r²SCAN+D3(BJ) run on Nb4Te3SeS4 (space group Pm) (remark: doubtful: it includes the strain energy of another functional's geometry) finished: energy of mixing from NbSeS and NbTeS in the R3m structure = -5.070 meV/atom